DFT results

crystal & space group & system & theory & result \\
\hline
CdZnO2 & Cm & +0.75% biaxial strain in the (001) plane & CHGNet 0.3.0 (machine-learned potential) & total energy per atom referenced to zero strain 0.535 meV per atom; average in-plane stress (tensile positive) 0.806 GPa \\
Dy1 Ge2 Mn6 Sn4 & P6/mmm & - & GGA-PBE & atomic volume 16.6 Å3/atom \\
In1 N5 Sc4 & R-3m & +1.12% shear, axes [0001] and [1-100] & SevenNet-0 (machine-learned potential) & total energy per atom referenced to zero strain 0.373 meV per atom; shearing stress (τ) 0.919 GPa \\
O6 Pb2 Sc1 Ta1 & Amm2 & [001] axis strained by +1%, remaining dimensions unchanged & GGA-PBEsol & frequency of the lowest Γ-point optical mode (negative values denote imaginary frequencies) 45.64 cm^-1 \\